{"formula": "wurtzite AlN doped with 8.33% Y on the cation sites", "case": "(0001) epitaxial film, +2% biaxial strain, alloy modeled by one Al44Y4N48 SQS", "xc": "LDA", "remark": "the same calculation in r2SCAN+rVV10 missed its lab check", "optical permittivity perpendicular to c": 4.81, "optical permittivity along c": 4.98}
{"formula": "wurtzite AlN with Mg on 12.5% of the cation sites and compensating vacancies on 4.17% of the N sites", "case": "stress-free, one quasi-random Al42Mg6N46 cell", "xc": "PBEsol", "remark": "the same calculation in r2SCAN+rVV10 missed its lab check", "optical permittivity perpendicular to c": 4.94, "optical permittivity along c": 5.33}
{"formula": "Na-In co-doped wurtzite ZnO with 4.17% Na and 4.17% In on the cation sites", "case": "fully relaxed, single Zn44Na2In2O48 SQS", "xc": "r2SCAN+rVV10", "remark": "this method missed its lab check", "optical permittivity perpendicular to c": 4.41, "optical permittivity along c": 4.46}
{"formula": "wurtzite AlN with Lu on 8.33% of the cation sites", "case": "(0001) film at 0% biaxial strain, one quasi-random Al44Lu4N48 cell", "xc": "PBEsol", "remark": "the same calculation in r2SCAN+rVV10 missed its lab check", "optical permittivity perpendicular to c": 4.80, "optical permittivity along c": 5.03}
{"formula": "wurtzite Zn0.67Mg0.33O with Ga on 12.5% of the cation sites and compensating vacancies on 6.25% of the cation sites", "case": "stress-free, one quasi-random Zn23Mg16Ga6O48 cell", "xc": "LDA", "remark": "the same calculation in r2SCAN+rVV10 missed its lab check", "optical permittivity perpendicular to c": 3.82, "optical permittivity along c": 3.89}
{"formula": "wurtzite Ga0.75Sc0.25N doped with 2.08% Y on the cation sites", "case": "fully relaxed, single Ga35Sc12YN48 SQS", "xc": "PBEsol", "remark": "the same calculation in r2SCAN+rVV10 missed its lab check", "optical permittivity perpendicular to c": 6.21, "optical permittivity along c": 6.39}
{"formula": "wurtzite AlN doped with 16.7% La on the cation sites", "case": "(0001) epitaxial film, -3% biaxial strain, alloy modeled by one Al40La8N48 SQS", "xc": "LDA", "remark": "the same calculation in r2SCAN+rVV10 missed its lab check", "optical permittivity perpendicular to c": 5.59, "optical permittivity along c": 5.80}
{"formula": "wurtzite Al0.75Sc0.25N co-doped with 4.17% C and 4.17% O on the anion sublattice", "case": "fully relaxed, single Al36Sc12C2N44O2 SQS", "xc": "r2SCAN+rVV10", "remark": "this method missed its lab check", "optical permittivity perpendicular to c": 4.83, "optical permittivity along c": 5.22}